First-principles data

In₆GaBi₄ (space group P6̄m2) by r2SCAN+rVV10 => colour CIELAB (L*) 89, colour CIELAB (a*) 2, colour CIELAB (b*) -3, colour CIELAB (C*) 4
CaLa₂Mg (space group Immm) by DFT-r2SCAN => colour CIELAB (L*) 86, colour CIELAB (a*) 0.00, colour CIELAB (b*) 2, colour CIELAB (C*) 2
CsCl-type TiBe by DFT-r2SCAN => colour CIELAB (L*) 81, colour CIELAB (a*) -1, colour CIELAB (b*) 1, colour CIELAB (C*) 1
Ta3Ir (space group Pm-3n) by DFT-r2SCAN => colour CIELAB (L*) 83, colour CIELAB (a*) 0.00, colour CIELAB (b*) -4, colour CIELAB (C*) 4
Hf₄AlGe₇ (space group I4̄m2) by DFT-r2SCAN => colour CIELAB (L*) 80, colour CIELAB (a*) 0.00, colour CIELAB (b*) 2, colour CIELAB (C*) 2
Cr₃RuRh₂ (space group P4/mmm) by DFT-r2SCAN => colour CIELAB (L*) 83, colour CIELAB (a*) 5, colour CIELAB (b*) 5, colour CIELAB (C*) 7
Y5Bi4P (space group I4/m) by r2SCAN+rVV10 => colour CIELAB (L*) 69, colour CIELAB (a*) 0.00, colour CIELAB (b*) 0.00, colour CIELAB (C*) 1
CaIrGa (space group Imma) by DFT-r2SCAN => colour CIELAB (L*) 76, colour CIELAB (a*) -1, colour CIELAB (b*) 5, colour CIELAB (C*) 5
FeNi2Cu (space group P4/mmm) by DFT-r2SCAN => colour CIELAB (L*) 84, colour CIELAB (a*) -3, colour CIELAB (b*) 1, colour CIELAB (C*) 3
SrCa₂Ag₃ (space group P4/mmm) by DFT-r2SCAN => colour CIELAB (L*) 80, colour CIELAB (a*) -6, colour CIELAB (b*) 4, colour CIELAB (C*) 7
Ag₆AlSb (space group P4/mmm) by DFT-r2SCAN => colour CIELAB (L*) 84, colour CIELAB (a*) 5, colour CIELAB (b*) 4, colour CIELAB (C*) 6
YTiNi (space group P4/nmm) by DFT-r2SCAN => colour CIELAB (L*) 75, colour CIELAB (a*) 0.00, colour CIELAB (b*) 1, colour CIELAB (C*) 1